DFT results

Q: What does PBE give for the IrPt(100) surface [C2/m] (9.0 Å film)?
A: The density of states within about 0.2 eV of the Fermi energy is 1.490 states/eV per atom.

Task: estimate the PBE result for AgInTe2 [R3m].
Answer: density of states within about 0.2 eV of the Fermi energy 0.195 states/eV per atom

Task: estimate the LDA result for MoN [I4/mmm].
Answer: density of states within about 0.2 eV of the Fermi energy 0.448 states/eV per atom

Task: estimate the PBE result for HfNbCN [R3m].
Answer: density of states within about 0.2 eV of the Fermi energy 0.340 states/eV per atom and ⟨v_F⟩ 6.491 10⁵ m/s

Q: What does PBE give for the (11-20) surface of PtSeTe [P3m1] (5.9 Å film) (remark: doubtful)?
A: The density of states within about 0.2 eV of the Fermi energy is 0.410 states/eV per atom.

Q: What does PBEsol give for the TaZrCN(110) surface [P4/mmm] (9.0 Å film)?
A: The density of states within about 0.2 eV of the Fermi energy is 0.410 states/eV per atom.

Task: estimate the vdW-DF-C09 result for hexagonal close-packed Y.
Answer: density of states within about 0.2 eV of the Fermi energy 1.942 states/eV per atom and ⟨v_F⟩ 2.580 10⁵ m/s

Task: estimate the LDA result for the (111) surface of L12 TiNi3 [Pm-3m] (8.2 Å film).
Answer: density of states within about 0.2 eV of the Fermi energy 0.912 states/eV per atom